{"compound": "tetragonal Sr2CaMgSn2", "space_group": "#115", "system": "temperature: 300, doping: 20", "method": "r²SCAN with spin-orbit coupling", "electron m*_cond at n = 10²⁰ cm⁻³ and 300 K [m_e]": 0.68, "maximum n-type power factor at 300 K (τ = 10 fs) [μW/(cm K²)]": 7.9, "doping-optimised n-type power factor along the most favourable axis at 300 K for a 10 fs scattering time [μW/(cm K²)]": 11.1, "transport effective mass of holes for p = 10²⁰ cm⁻³ at 300 K [m_e]": 0.57, "maximum p-type power factor at 300 K (τ = 10 fs) [μW/(cm K²)]": 4.9, "best-axis power factor S²σ at optimal hole doping at 300 K for a relaxation time of 10 fs [μW/(cm K²)]": 7.3}
{"compound": "tetragonal SrH2 (strontium hydride)", "space_group": "#139", "system": "temperature: 300, doping: 20", "method": "r²SCAN", "electron m*_cond at n = 10²⁰ cm⁻³ and 300 K [m_e]": 0.43, "Nv*K* for electrons (n = 10²⁰ cm⁻³, T = 300 K)": 7.5, "doping-optimised n-type power factor along the most favourable axis at 300 K for a 10 fs scattering time [μW/(cm K²)]": 26.7, "transport effective mass of holes for p = 10²⁰ cm⁻³ at 300 K [m_e]": 0.33, "p-type Fermi surface complexity factor Nv*K* at 10²⁰ cm⁻³ and 300 K": 1.2, "best-axis power factor S²σ at optimal hole doping at 300 K for a relaxation time of 10 fs [μW/(cm K²)]": 6.6}
{"compound": "cubic CaAuSb", "space_group": "#216", "system": "temperature: 300, doping: 20", "method": "r²SCAN", "electron m*_cond at n = 10²⁰ cm⁻³ and 300 K [m_e]": 0.36, "Nv*K* for electrons (n = 10²⁰ cm⁻³, T = 300 K)": 24.3, "doping-optimised n-type power factor along the most favourable axis at 300 K for a 10 fs scattering time [μW/(cm K²)]": 63.3, "transport effective mass of holes for p = 10²⁰ cm⁻³ at 300 K [m_e]": 0.23, "p-type Fermi surface complexity factor Nv*K* at 10²⁰ cm⁻³ and 300 K": 1.1}
{"compound": "cubic Li2TbTl", "space_group": "#225", "system": "temperature: 300, doping: 20", "method": "r²SCAN", "remark": "4f levels left out", "electron m*_cond at n = 10²⁰ cm⁻³ and 300 K [m_e]": 0.37, "Nv*K* for electrons (n = 10²⁰ cm⁻³, T = 300 K)": 9.5, "transport effective mass of holes for p = 10²⁰ cm⁻³ at 300 K [m_e]": 0.39, "p-type Fermi surface complexity factor Nv*K* at 10²⁰ cm⁻³ and 300 K": 2.9}
{"compound": "tetragonal Sr2ZnN2", "space_group": "#139", "system": "temperature: 300, doping: 20", "method": "r²SCAN with spin-orbit coupling", "electron m*_cond at n = 10²⁰ cm⁻³ and 300 K [m_e]": 0.55, "maximum n-type power factor at 300 K (τ = 10 fs) [μW/(cm K²)]": 18.3, "doping-optimised n-type power factor along the most favourable axis at 300 K for a 10 fs scattering time [μW/(cm K²)]": 29.6, "transport effective mass of holes for p = 10²⁰ cm⁻³ at 300 K [m_e]": 1.20, "maximum p-type power factor at 300 K (τ = 10 fs) [μW/(cm K²)]": 15.3, "best-axis power factor S²σ at optimal hole doping at 300 K for a relaxation time of 10 fs [μW/(cm K²)]": 22.9}
{"compound": "monoclinic SnGeI4", "space_group": "#4", "system": "temperature: 300, doping: 20", "method": "r²SCAN with spin-orbit coupling", "electron m*_cond at n = 10²⁰ cm⁻³ and 300 K [m_e]": 0.34, "maximum n-type power factor at 300 K (τ = 10 fs) [μW/(cm K²)]": 37.1, "doping-optimised n-type power factor along the most favourable axis at 300 K for a 10 fs scattering time [μW/(cm K²)]": 109.5, "transport effective mass of holes for p = 10²⁰ cm⁻³ at 300 K [m_e]": 0.59, "maximum p-type power factor at 300 K (τ = 10 fs) [μW/(cm K²)]": 12.7, "best-axis power factor S²σ at optimal hole doping at 300 K for a relaxation time of 10 fs [μW/(cm K²)]": 33.1}
{"compound": "Na3Cu3P2", "space_group": "R-3m", "system": "temperature: 300, doping: 20", "method": "r²SCAN", "electron m*_cond at n = 10²⁰ cm⁻³ and 300 K [m_e]": 0.30, "Nv*K* for electrons (n = 10²⁰ cm⁻³, T = 300 K)": 7.2, "doping-optimised n-type power factor along the most favourable axis at 300 K for a 10 fs scattering time [μW/(cm K²)]": 22.6, "transport effective mass of holes for p = 10²⁰ cm⁻³ at 300 K [m_e]": 0.67, "p-type Fermi surface complexity factor Nv*K* at 10²⁰ cm⁻³ and 300 K": 2.9, "best-axis power factor S²σ at optimal hole doping at 300 K for a relaxation time of 10 fs [μW/(cm K²)]": 13.1}
{"compound": "Li3YBi2", "space_group": "P-3m1", "system": "temperature: 300, doping: 20", "method": "r²SCAN", "electron m*_cond at n = 10²⁰ cm⁻³ and 300 K [m_e]": 0.43, "Nv*K* for electrons (n = 10²⁰ cm⁻³, T = 300 K)": 4.5, "transport effective mass of holes for p = 10²⁰ cm⁻³ at 300 K [m_e]": 0.25, "p-type Fermi surface complexity factor Nv*K* at 10²⁰ cm⁻³ and 300 K": 1.5, "two-signed Seebeck coefficient at 300 K [μV K⁻¹]": 0}
{"compound": "rhombohedral TiRuRhIn", "space_group": "#166", "system": "temperature: 300, doping: 20", "method": "r²SCAN with spin-orbit coupling", "electron m*_cond at n = 10²⁰ cm⁻³ and 300 K [m_e]": 0.45, "transport effective mass of holes for p = 10²⁰ cm⁻³ at 300 K [m_e]": 0.32}
{"compound": "rhombohedral KNa2Cu3P2", "space_group": "#166", "system": "temperature: 300, doping: 20", "method": "r²SCAN", "electron m*_cond at n = 10²⁰ cm⁻³ and 300 K [m_e]": 0.33, "Nv*K* for electrons (n = 10²⁰ cm⁻³, T = 300 K)": 7.7, "doping-optimised n-type power factor along the most favourable axis at 300 K for a 10 fs scattering time [μW/(cm K²)]": 26.1, "transport effective mass of holes for p = 10²⁰ cm⁻³ at 300 K [m_e]": 0.61, "p-type Fermi surface complexity factor Nv*K* at 10²⁰ cm⁻³ and 300 K": 2.1, "best-axis power factor S²σ at optimal hole doping at 300 K for a relaxation time of 10 fs [μW/(cm K²)]": 9.0}